DFT results

compound; space group; case; method; surface energy [J/m2]
AgMgBeAlTe4; #82; (1 0 2) face; r2SCAN meta-GGA; 0.36
Fe3CoSi4; #1; (0 1 -1) face; r2SCAN meta-GGA; 2.14